Compound	Symmetry	System	Method	Remark	Result
AlN	P63mc	ordered alloy with P on 1 of 8 N sites, wurtzite structure, neutral Al8N7P cell of symmetry P3m1, in shear on (10-10) along [-12-10], other stresses relaxed	r²SCAN	not checked against measurements; earlier instabilities weren't tested	ideal shear strength (ISS) taken as the first peak in true stress 13.9 GPa; shear strain (engineering) at peak stress 17.5 %; relative change in theoretical shear strength compared with the undoped material -30.0 %
gaseous ZrEtCl	-	name: chloro(ethyl)zirconium	PBE0-D3(BJ)//ωB97X-D3(BJ)	not checked against measurements	vertical detachment energy of the anion 0.83 eV
bare Ir(111)	-	N atom (in C6H18N3Sn; bonded to 2 C and Sn) of reacted Sn(NMe2)4 (split into C6H18N3Sn (on Ir) and C2H6N (on Ir)), coverage 0.98 per nm²	PBEsol ΔSCF on r2SCAN+rVV10 geometries	its lab check passed, but had no case like this; other products may be lower; the hole is probably overscreened in this small cell; a charge-transfer final state, so the main line may lie higher	N 1s core-level binding energy relative to EF (calibrated against one experimental peak) 398.18 eV
rutile-type TiO₂–SnO₂ superlattice with (001) interfaces	-	1 and 3 cation planes in turn, stress-free, space group Cmmm, the ideal rutile cell's axes a ≤ b, single domain at 0 K and fixed strain	r2SCAN+rVV10 with PBEsol's Born charges and ε∞	this method missed its lab check; undoped rutile TiO2 comes out much too soft	minimum eigenvalue of the total (electronic + ionic) dielectric tensor 18.7; median eigenvalue of the static permittivity tensor εs 18.9; maximum principal static relative permittivity 22.2
gallium arsenide	-	hydrogen–vacancy defect pair (Hᵢ–V_Ga), charge 0, spin 1, about Cs symmetry, nucleus: Ga with 4 As at 2.44 to 2.47 Å, 2.44 Å from the atom with the most spin, mean of 2 alike	r2SCAN on HSE06 geometries	the ground state is unsure; the isotropic part lacks core polarization; in a test radical the isotropic part was over 25% off the all-electron value	isotropic hyperfine parameter a(⁶⁹Ga) -21.7 MHz; Ga-69 dipolar hyperfine constant A_dip (A∥ = A_iso + 2A_dip) 1.60 MHz
interstitial Ca solute atom in hydrogenated amorphous silicon carbonitride SiCN:H (39% H)	-	charge state q = 0, lowest-energy site per supercell, averaged over supercells	r²SCAN	not checked against measurements; the glass is a bond-switching model	solution energy relative to bulk Ca -0.73 eV; solution energy relative to a free calcium atom -2.84 eV
CH₂CO* → CH₂* + CO* on Mo(321)	-	-	harmonic transition-state theory on RPBE//rev-vdW-DF2	-	200 °C forward rate constant, log10(k/s⁻¹) 5.4; 300 °C forward rate constant, log10(k/s⁻¹) 6.8; 400 °C forward rate constant, log10(k/s⁻¹) 7.8; log10 of the reverse rate constant in s⁻¹ at 300 °C, per site at unit coverages 3.6; log10 of the reaction probability per incident gas molecule at 300 °C 0.0
corundum-type gallium oxide	-	hydrogen interstitial (Hᵢ), charge state +1, free-carrier scattering neglected, defect concentration 1 × 10²⁰ cm⁻³, T = 300 K, RTA	r2SCAN + T-matrix and Boltzmann transport	this method missed its lab check on dopants that give free carriers; the defect's scattering is probably a little low	frequency up to which the spectral thermal conductivity integrates to 50% of κ_lat 2.5 THz; phonon mean free path Λ corresponding to a normalized cumulative thermal conductivity of 50% 67 nm
wurtzite-type GaN with yttrium substituted on 8.33% of the cation sites	-	(0001) film, equibiaxial strain -2%, one SQS realization (Ga₄₄Y₄N₄₈), lowest unconstrained path found for polarization switching in 48 f.u.	r2SCAN+rVV10	not checked against measurements	ferroelectric switching barrier 107.7 meV per formula unit
graphene-adsorbed TiCl₄ (free-standing sheet, no substrate)	-	intact molecule, surface coverage 0.77 nm^-2	rev-vdW-DF2//r2SCAN+rVV10	not checked against measurements	binding energy to the surface (negative if bound) -0.39 eV
zinc selenide	-	substitutional gold impurity at the zinc site (Au_Zn)	HSE06	-	Au–Se nearest-neighbour bond length for charge +1 2.48 Å; off-center displacement of Au (charge state +1) 0.20 Å; Au–Se nearest-neighbour bond length for charge 0 2.52 Å; off-center displacement of Au (charge state 0) 0.10 Å; Au–Se nearest-neighbour bond length for charge -1 2.47 Å; off-center displacement of Au (charge state -1) 0.37 Å
CaNi2Zn3	P6/mmm	r2SCAN structure	HSE06	-	Sharvin conductance per unit area through the (0001) plane 0.755 ×10¹⁵ S/m²; Sharvin conductance per unit area through the (101̄0) plane 0.515 ×10¹⁵ S/m²; Sharvin conductance per unit area through the (112̄0) plane 0.504 ×10¹⁵ S/m²; Sharvin conductance per unit area through the (101̄1) plane 0.770 ×10¹⁵ S/m²
missing O atom near the interface of an Al₂O₃ film on GaN(0001)	-	4.8 Å into the amorphous Al2O3 from interface 1, the Ga face, (0001), of GaN against Al2O3, total charge +1, reaction: H in the O vacancy → the vacancy + H on a nearby anion	HISS + transition-state theory with a kT/h prefactor	one path at one site in one model; not checked against measurements	log10 of the ZPE-corrected forward rate constant in s⁻¹ at 125 °C -15.5; log10 of the ZPE-corrected forward rate constant in s⁻¹ at 400 °C -3.7; log10 of the ZPE-corrected reverse rate constant in s⁻¹ at 125 °C -2.9; log10 of the ZPE-corrected reverse rate constant in s⁻¹ at 400 °C 3.8
PH3 adsorbed on Mo/Si-terminated tetragonal MoSi2(110)	-	-	detailed balance with unit sticking on optB88-vdW//rev-vdW-DF2	the same calculation in rev-vdW-DF2 missed its lab check on binding energies	log10(k_des/s⁻¹) at 200 °C 0.3; log10(k_des/s⁻¹) at 300 °C 2.9; log10(k_des/s⁻¹) at 400 °C 4.7
amorphous Al₂O₃ film surface with an areal OH density of 7.2/nm²	-	reaction O-H* + HfCl4 → O-HfCl3* + HCl at a full inhibitor layer of ethanol (bound by EtOH + OH* → C2H5O* + H2O; 5.4 per nm²), less one molecule per cell,, surface cell area 1.11 nm²	r2SCAN+rVV10	one patch of a glass that a learned potential made; the slab has a lower form	Bader partial charge on the reacting O atom in the transition-state structure -1.54 e; Bader partial charge on the reacting H atom in the transition-state structure 0.42 e; Bader partial charge on the reacting Hf atom in the transition-state structure 2.56 e; Bader partial charge on the reacting Cl atom in the transition-state structure -0.41 e
Sn-doped Ge (Fd-3m, 8.1×10²⁰ cm⁻³, 1.85 at.% substitutional Sn)	-	non-SOC calculation, ordered array of neutral impurities, host at its undoped r2SCAN lattice constants, conduction band edge defined at L	r²SCAN	not checked against measurements	number of free charge carriers in the host bands per impurity atom 0.00